First-principles data

DFT-PBEsol gives C substituting for N (site 2 of 2) in Ga6N2PAs3 (space group P1) (1 in 4) an average DOS within approximately ±0.4 eV of the Fermi level of 0.122 states/eV per atom.
TASK gives a neutral Ga-on-Al antisite in EuGa2Al2 (space group I4/mmm) (25-atom cell) (remark: doubtful: the run may have ended in a false, metastable or unconverged electronic or spin state) an average DOS within approximately ±0.4 eV of the Fermi level of 0.476 states/eV per atom, a near-EF spin polarization of 52.65 %, a cell spin magnetic moment of 35.3 μB and a largest local magnetic moment (spin contribution) of 6.552 μB.
DFT-PBEsol predicts that a Ga dopant on a Pt site (Ga_Pt) (site 2 of 5) in trigonal Pt5Cu7 (space group P3m1) (Ga doping level: 20%) has an average DOS within approximately ±0.4 eV of the Fermi level of 0.474 states/eV per atom.
DFT-PBEsol gives a neutral In-on-Pt antisite defect (In_Pt) (8-fold site) in hexagonal BaPt4In6 (space group P-6m2) (33 atoms per supercell) an average DOS within approximately ±0.4 eV of the Fermi level of 0.353 states/eV per atom.